DFT results

Task: estimate the PBEsol result for LuSbP (C2) (constrained to the LuSbAs lattice).
Answer: mean distance to the nearest neighbour 2.748 Å and mean distance from the P site to its first shell of neighbours 2.930 Å

Task: estimate the PBE result for Ti2CN (P4/mmm) (+1.5% biaxial strain in the (100) plane, other dimensions held).
Answer: mean distance to the nearest neighbour 2.161 Å, shortest distance from Ti to its first shell of neighbours 2.161 Å and longest distance from Ti to its first shell of neighbours 2.176 Å

Q: What does r2SCAN give for Ti₂Si₃C₅ (R3m) (+2.4% biaxial (0001) strain at constant perpendicular cell length)?
A: The mean distance to the nearest neighbour is 1.944 Å, the shortest distance from C to its first shell of neighbours is 1.871 Å and the longest distance from C to its first shell of neighbours is 2.107 Å.

Q: What does PBE give for lithium auride (Pm3̄m) (constrained to the LiHg lattice)?
A: The mean distance to the nearest neighbour is 2.888 Å and the mean distance from the Au site to its 8 nearest neighbours is 2.888 Å.

Task: estimate the PBEsol result for fcc tin (+2.4% axial strain along [111] at fixed cross-section).
Answer: mean distance to the nearest neighbour 3.351 Å, shortest distance from Sn to its first shell of neighbours 3.351 Å and longest distance from Sn to its first shell of neighbours 3.405 Å

Q: What does PBE+D3(BJ) give for SbB2As3 (P-6m2) (+2% biaxial strain in the (0001) plane, other dimensions held) (remark: doubtful: the k-mesh, or the interpolation on it, may be too coarse)?
A: The mean distance to the nearest neighbour is 2.229 Å, the shortest distance from Sb to its first shell of neighbours is 2.632 Å and the longest distance from Sb to its first shell of neighbours is 2.632 Å.

Task: estimate the PBEsol result for ordered Ge₀.₂₅Si₀.₇₅ (P4̄m2) (+3.6% biaxial (100) strain at constant perpendicular cell length).
Answer: mean distance to the nearest neighbour 2.415 Å, shortest distance from Ge to its first shell of neighbours 2.434 Å and longest distance from Ge to its first shell of neighbours 2.464 Å

Q: What does LDA give for indium suboxide (Pn3̄m)?
A: The mean distance to the nearest neighbour is 2.151 Å, the lattice constant a is 4.969 Å and the mean distance from the In site to its 2 nearest neighbours is 2.151 Å.

Task: estimate the PBE result for a sheet of Hf3SnSe4Te4.
Answer: mean distance to the nearest neighbour 2.753 Å, height between the outermost atoms 3.396 Å, lattice constant a 7.871 Å and mean distance from the Sn site to its 6 nearest neighbours 2.893 Å

Q: What does rev-vdW-DF2 give for MgCuO₂ (P4mm) (constrained to the MgSnO₂ lattice)?
A: The mean distance to the nearest neighbour is 1.967 Å and the mean distance from the Cu site to its 4 nearest neighbours is 1.971 Å.

Task: estimate the PBE result for Sr₃CdF₈ (Pm3̄m) (constrained to the Ca₃CdF₈ lattice).
Answer: mean distance to the nearest neighbour 2.347 Å and mean distance from the Sr site to its 8 nearest neighbours 2.407 Å

Q: What does PBEsol give for Cu₆Ir₃Pt (P6̄m2) (+2.4% biaxial (0001) strain at constant perpendicular cell length)?
A: The mean distance to the nearest neighbour is 2.594 Å, the shortest distance from Cu to its first shell of neighbours is 2.547 Å and the longest distance from Cu to its first shell of neighbours is 2.711 Å.

Task: estimate the r2SCAN result for Ni₂Al₃ (P3̄m1) (constrained to the Pt₂Al₃ lattice).
Answer: mean distance to the nearest neighbour 2.542 Å and mean distance from the Ni site to its 11 nearest neighbours 2.664 Å

Q: What does PBE give for ScRuNi₂O₆ (R3) (remark: not the ground state; doubtful)?
A: The mean distance to the nearest neighbour is 1.989 Å and the lattice constant c is 14.06 Å.

Task: estimate the PBE result for β-germanium nitride (P6₃/m) (+3% biaxial (0001) strain at constant perpendicular cell length).
Answer: mean distance to the nearest neighbour 1.883 Å, shortest distance from N to its first shell of neighbours 1.880 Å and longest distance from N to its first shell of neighbours 1.910 Å

Task: estimate the PBE+D3(BJ) result for ordered In₀.₇₅Ga₀.₂₅Se (P3m1) (+3.6% [11̄00]/[0001] shear strain).
Answer: mean distance to the nearest neighbour 2.615 Å, shortest distance from In to its first shell of neighbours 2.626 Å and longest distance from In to its first shell of neighbours 2.787 Å

Q: What does PBEsol give for a sheet of Bi2InSbS6?
A: The mean distance to the nearest neighbour is 2.666 Å, the height between the outermost atoms is 6.428 Å, the lattice constant a is 3.900 Å, the lattice constant b is 6.799 Å and the mean distance from the S site to its first shell of neighbours is 2.772 Å.

Task: estimate the PBE result for ordered Mg₀.₇₅Zn₀.₂₅O (Cmmm) (-2.4% axial strain along [010] at fixed cross-section).
Answer: mean distance to the nearest neighbour 2.079 Å, shortest distance from Zn to its first shell of neighbours 2.101 Å and longest distance from Zn to its first shell of neighbours 2.169 Å

Task: estimate the PBEsol result for MnFe₂ (C2/m) (+2.4% axial strain along [001] at fixed cross-section).
Answer: mean distance to the nearest neighbour 2.435 Å, shortest distance from Mn to its first shell of neighbours 2.454 Å and longest distance from Mn to its first shell of neighbours 2.521 Å

Q: What does r²SCAN+D3(BJ) give for Si2O3H2 (R-3) (+2.4% uniaxial strain along [0001], other dimensions held)?
A: The mean distance to the nearest neighbour is 1.527 Å, the shortest distance from Si to its first shell of neighbours is 1.453 Å and the longest distance from Si to its first shell of neighbours is 1.625 Å.

Q: What does PBEsol give for a sheet of Bi2Sc2SeTe5?
A: The mean distance to the nearest neighbour is 2.908 Å, the height between the outermost atoms is 7.195 Å, the lattice constant a is 4.170 Å, the lattice constant b is 7.206 Å and the mean distance from the Sc site to its 6 nearest neighbours is 2.887 Å.

Task: estimate the PBE result for ZrSi (Pnma) (on the lattice of TiSi).
Answer: mean distance to the nearest neighbour 2.472 Å and mean distance from the Zr site to its 7 nearest neighbours 2.632 Å

Q: What does PBEsol give for Nb₃RuN₄ (P3m1) (+1.5% biaxial (0001) strain at constant perpendicular cell length)?
A: The mean distance to the nearest neighbour is 2.146 Å, the shortest distance from Nb to its first shell of neighbours is 2.154 Å and the longest distance from Nb to its first shell of neighbours is 2.343 Å.

Q: What does PBEsol give for a sheet of BiCl3 (on the lattice of YCl3)?
A: The mean distance to the nearest neighbour is 2.714 Å, the height between the outermost atoms is 3.138 Å and the mean distance from the Bi site to its 6 nearest neighbours is 2.714 Å.